First-principles data

r2SCAN+D4 predicts that La3PSeS [C2] has a volume per atom of 27.0 Å³ per atom.
mBEEF gives Pb2Bi2STe4 [R3m] an effective mass of electrons of 0.35 m_0.